Simulation summary

| crystal | space group | system | theory | remark | gallium-69 contact hyperfine constant [MHz] | anisotropic part (A∥ − a_iso)/2 of the ⁶⁹Ga hyperfine interaction [MHz] |
|---|---|---|---|---|---|---|
| β-gallium(III) oxide | - | lithium incorporated on the gallium sublattice next to the oxygen vacancy (Li_Ga–V_O), charge +2, spin 1, on the Ga site with 4 O at a mean 1.84 Å and the O site with 3 Ga at a mean 1.91 Å, about Cs symmetry, nucleus: Ga with 6 O at 1.92 to 2.06 Å, 2.02 Å from the atom with the most spin, mean of 2 alike | PBEsol on HSE06 geometries | the isotropic part lacks core polarization | -27.3 | -0.25 |
| wurtzite gallium(III) nitride | No. 186 | calcium incorporated on the gallium sublattice next to zinc incorporated on the gallium sublattice (Ca_Ga–Zn_Ga), charge -1, spin 1/2, about Cs symmetry, nucleus: Ga with 4 N at 1.94 to 1.95 Å, 3.35 Å from the atom with the most spin | r²SCAN on HSE06 geometries | the isotropic part lacks core polarization; in a test radical the isotropic part was over 25% off the all-electron value | -10.1 | 0.50 |
| zinc-blende gallium(III) arsenide | No. 216 | boron incorporated on the gallium sublattice next to a hydrogen interstitial (B_Ga–H_i), charge 0, spin 1/2, about C3v symmetry, nucleus: Ga with 4 As at 2.44 to 2.46 Å, 5.95 Å from the atom with the most spin, mean of 3 alike | hybrid DFT (HSE06) | the isotropic part lacks core polarization | 40.7 | 3.66 |